First-principles data

Q: What does DFT-r2SCAN give for PrRh3Ge7 (P-421m)?
A: The calculated density is 8.18 g/cm³, the decomposition energy (negative if stable) is 99 meV atom⁻¹ and the density of states at the Fermi energy is 0.34 per eV per atom.

Q: What does r2SCAN+U+rVV10 give for CrOCl2 (Immm)?
A: The calculated density is 3.25 g/cm³, the decomposition energy (negative if stable) is 111 meV atom⁻¹ and the density of states at the Fermi energy is 0.15 per eV per atom.